Compound & Symmetry & Case & Theory & max. long-lived d moment (PM state) [μ_B] & Largest instantaneous d-shell moment m_inst [μ_B] \\
\hline
FeIr3Ni2 & Cmmm & on the lattice of FeCo3Ni2 & PBEsol+DMFT & 1.221 & 2.038 \\